Computed values

1. ZrVCu (Imma), on the lattice of ZrVIr: DFT (r2SCAN) (remark: doubtful: the cells may be in different spin or electronic states, so their differences needn't come from the stated change) density of electronic states g(E) within roughly 0.2 eV on either side of the Fermi level 0.837 states/eV per atom, direction-averaged Drude plasma frequency 3.520 eV, direction-averaged ρλ 13.14 10⁻¹⁶ Ω m²
2. NbPd$_6$Ga (P4/mmm): DFT-PBEsol density of electronic states g(E) within roughly 0.2 eV on either side of the Fermi level 0.206 states/eV per atom, G$_{VRH}$ 89.85 GPa, VRH Young's modulus 235.1 GPa, C$_{11}$ 297.7 GPa, C$_{12}$ 160.9 GPa, C$_{13}$ 160.0 GPa
3. LuTa$_2$Ru$_3$ (P4/mmm): PBEsol+SOC density of electronic states g(E) within roughly 0.2 eV on either side of the Fermi level 0.795 states/eV per atom
4. PtHg2Zn3 (P4/mmm): DFT (LDA) density of electronic states g(E) within roughly 0.2 eV on either side of the Fermi level 0.313 states/eV per atom